Simulation summary

[r²SCAN-D4/SMD//B3LYP-D4 with no outer waters and a literature proton hydration energy] [Pb(C2H3O2)(H2O)3]⁺ = [Pb(C2H3O2)(OH)(H2O)] + H2O + H⁺ (aqueous), ligand, in any protonation state: acetate (remark: the same calculation in ωB97M-V/SMD missed its lab check; the method's mean absolute error on like measurements is 4.0 log units): pKa at 25 °C = 7.6
[ωB97M-V/SMD//B3LYP-D4 with 12 explicit outer waters] reaction [In(CH2N5)(CH3N5)(OH)(H2O)3]⁺(aq) ⇌ [In(CH2N5)2(OH)(H2O)3](aq) + H⁺(aq), ligand, in any protonation state: 5-aminotetrazolate (remark: this method missed its lab check; the method's mean absolute error on like measurements is 1.6 log units): pKa at 25 °C = 7.2, standard Gibbs energy of reaction at 25 °C = 41.0 kJ/mol